{"compound": "Sc4As3Sb", "space_group": "Cmmm", "method": "r2SCAN meta-GGA", "elastic Debye temperature [K]": 387.9}
{"compound": "CuLa₂Pd", "space_group": "P4/mmm", "method": "GGA-PBEsol", "elastic Debye temperature [K]": 158.4}
{"compound": "Mo₃PtTa₄", "space_group": "Pmmm", "method": "MACE-MPA-0 (machine-learned potential)", "elastic Debye temperature [K]": 321.2}
{"compound": "L12 Ni₃Pd", "method": "DFT-LDA", "elastic Debye temperature [K]": 460.4}
{"compound": "InGaAlN3", "space_group": "Cm", "method": "PET-OMAD-S+D3(BJ) (machine-learned potential)", "elastic Debye temperature [K]": 541.1}
{"compound": "La₃P₂Te", "space_group": "Immm", "method": "HSE06 hybrid DFT", "elastic Debye temperature [K]": 292.7}
{"compound": "Ge₃HfO₈", "space_group": "Cmmm", "method": "r2SCAN meta-GGA", "elastic Debye temperature [K]": 659.0}
{"compound": "CHf₂N₃V₂", "space_group": "P4/mmm", "method": "GGA-PBEsol", "elastic Debye temperature [K]": 632.8}
{"compound": "BrCaPSr", "space_group": "R3m", "method": "GGA-PBEsol", "elastic Debye temperature [K]": 267.9}
{"compound": "Ag₂S₂SiTe₂Zn", "space_group": "C2", "method": "GGA-PBEsol", "elastic Debye temperature [K]": 209.6}
{"compound": "As₂NiPt", "space_group": "P-3m1", "method": "GGA-PBEsol", "elastic Debye temperature [K]": 253.9}
{"compound": "tetragonal CuO₂Sr", "method": "r2SCAN meta-GGA", "elastic Debye temperature [K]": 501.5}